Computed values

dissociative ionization of gas-phase SiH₂(PH₃) by electron impact to give SiH(PH₃)⁺ + H + 2e⁻ was studied in ωB97M-V//ωB97X-D3(BJ) (remark: not checked against measurements), where its thermochemical threshold at 0 K equals 9.99 eV.
Within CCSD(T)//ωB97X-D3(BJ), the gas-phase dissociative ionization e⁻ + CH2=C=CH2 → CH2C≡CH + H⁺ + 2 e⁻ (parent molecule: allene) is found to have a thermochemical threshold at 0 K of 17.45 eV.